First-principles data

Task: estimate the PBE result for Rb3BO3 (space group P-1).
Answer: ρ_calc 3.35 g/cm³, decomposition energy ΔEd (compound minus competing phases) 8 meV/atom and cohesive energy (E_coh) 4.40 eV per atom

Task: estimate the r2SCAN+rVV10 result for AgBiOI2 (space group P4/nmm).
Answer: ρ_calc 7.46 g/cm³, decomposition energy ΔEd (compound minus competing phases) 23 meV/atom and cohesive energy (E_coh) 3.04 eV per atom